DFT results

crystal  system  theory  remark  result
a-InGaZnO (In:Ga:Zn = 1:3:6)  O atom (neighbours Ga at 1.84 Å (which has 4 O), Zn at 1.84 Å (3 O), Ga at 1.87 Å (4 O); 3.2 Å from the defect) at an O vacancy (charge +2; the missing O was bonded to 2 Ga and 1 Zn; nearest metals Ga at 1.8 Å, Zn at 1.9 Å, Ga at 2.7 Å, In at 3.1 Å and Zn at 3.1 Å)  HSE06 on r2SCAN geometries  such values missed their lab check; a learned potential made the glass  NQCC C_Q for ¹⁷O 5.81 MHz; asymmetry parameter η of the electric field gradient tensor 0.57
amorphous Ga-Zn oxide (Ga:Zn = 1:2)  O atom (bonded to 1 Ga and 3 Zn; 3.52 Å from the defect) at an O vacancy (charge +2; the missing O was bonded to 1 Ga and 2 Zn; nearest metals Zn at 1.8 Å, Ga at 1.9 Å, Zn at 2.2 Å, Ga at 3.1 Å and Zn at 3.4 Å)  HSE06 on r2SCAN geometries  such values missed their lab check; a learned potential made the glass; includes a lasting rearrangement of the glass  NQCC C_Q for ¹⁷O 3.53 MHz
am-Ga$_{2}$O$_{3}$  O atom (bonded to 2 Ga; to 3 Ga without the defect; 3.11 Å from the defect) at an O vacancy (charge +2; the missing O was bonded to 2 Ga; nearest metals Ga at 2.5 Å, Ga at 2.9 Å, Ga at 3.2 Å, Ga at 3.4 Å and Ga at 3.6 Å)  LAK on r2SCAN geometries  such values missed their lab check; a learned potential made the glass; includes a lasting rearrangement of the glass  NQCC C_Q for ¹⁷O -4.74 MHz
In-Zn-O in the amorphous phase (In:Zn at. ratio 5:1)  O atom (bonded to 2 In and 1 Zn at 1.85 to 2.15 Å), defect-free, quenched sample 4  r2SCAN with semicore states  such values missed their lab check; a learned potential made the glass  NQCC C_Q for ¹⁷O 3.57 MHz
am-InGaZnO$_{4}$  O atom (bonded to 2 In and 1 Zn; to 3 In and 1 Zn without the defect; 3.85 Å from the defect) at an O vacancy with one H 4.0 Å away (charge -1; as H on metal; the missing O was bonded to 1 In, 1 Ga and 1 Zn; the metals nearest to the vacant site are Ga at 1.4 Å, In at 1.7 Å, Zn at 2.2 Å, Zn at 3.3 Å and In at 3.5 Å)  HSE06 on r2SCAN geometries  such values missed their lab check; a learned potential made the glass; metals trap two of the electrons, and in HSE06 such forms are almost never as stable as charge +1  NQCC C_Q for ¹⁷O 4.31 MHz
Ga-Zn-O in the amorphous phase (Ga:Zn at. ratio 1:5)  O atom (bonded to 4 Zn; 3.19 Å from the defect) at an O vacancy holding one H (charge +1; as H on metal; the missing O was bonded to 4 Zn; nearest metals Zn at 1.6 Å, Zn at 2.0 Å, Zn at 2.1 Å, Zn at 2.9 Å and Zn at 3.5 Å)  HSE06 on r2SCAN geometries  such values missed their lab check; a learned potential made the glass  NQCC C_Q for ¹⁷O -1.91 MHz
a-InGaZnO (In:Ga:Zn = 1:2:1)  O atom (bonded to 2 In, 1 Ga and 1 Zn; 2.98 Å from the defect) at interstitial H (charge -1; as a hydroxyl; nearest metals In at 2.6 Å, In at 2.6 Å, Ga at 2.7 Å, Ga at 2.8 Å and Ga at 3.0 Å)  LAK on r2SCAN geometries  such values missed their lab check; a learned potential made the glass; metals trap two of the electrons, and in HSE06 such forms are almost never as stable as charge +1; includes a lasting rearrangement of the glass  NQCC C_Q for ¹⁷O -2.29 MHz
Ga-Zn-O in the amorphous phase (Ga:Zn at. ratio 5:1)  O atom (bonded to 3 Ga; 1.63 Å from the defect) at an O vacancy holding two H (charge +2; as one H on metal and a hydroxyl; the missing O was bonded to 3 Ga; nearest metals Ga at 1.6 Å, Ga at 2.6 Å, Ga at 3.0 Å, Ga at 3.3 Å and Ga at 3.3 Å)  r²SCAN  such values missed their lab check; a learned potential made the glass  NQCC C_Q for ¹⁷O 3.20 MHz; asymmetry parameter η of the electric field gradient tensor 0.78
amorphous In-Ga-Zn oxide (In:Ga:Zn = 5:1:3)  O atom (bonded to 2 In and 2 Zn at 1.99 to 2.19 Å), defect-free, quenched sample 6  LAK on r2SCAN geometries  such values missed their lab check; a learned potential made the glass  NQCC C_Q for ¹⁷O 3.16 MHz
a-InGaZnO (In:Ga:Zn = 2:3:1)  O atom (bonded to 1 In, 1 Ga and 1 Zn at 1.84 to 2.08 Å), defect-free, quenched sample 4  LAK on r2SCAN geometries  such values missed their lab check; a learned potential made the glass  NQCC C_Q for ¹⁷O 3.49 MHz
a-InGaZnO (In:Ga:Zn = 2:1:3)  O atom (bonded to 1 In, 1 Ga and 1 Zn at 1.85 to 2.13 Å), defect-free, quenched sample 7  r2SCAN with semicore states  such values missed their lab check; a learned potential made the glass  NQCC C_Q for ¹⁷O 5.34 MHz
Ga-Zn-O in the amorphous phase (Ga:Zn at. ratio 1:1)  O atom (neighbours Ga at 1.85 Å (which has 4 O), Ga at 2.00 Å (6 O), Zn at 2.04 Å (4 O), Zn at 2.18 Å (3 O); 2.87 Å from the defect) at an O vacancy (charge 0; the missing O was bonded to 1 Ga and 2 Zn; nearest metals Zn at 1.4 Å, Ga at 1.7 Å, Zn at 1.9 Å, Ga at 3.1 Å and Ga at 3.4 Å)  LAK on r2SCAN geometries  such values missed their lab check; a learned potential made the glass; the sign means little, as η is near 1  NQCC C_Q for ¹⁷O 2.41 MHz; asymmetry parameter η of the electric field gradient tensor 0.94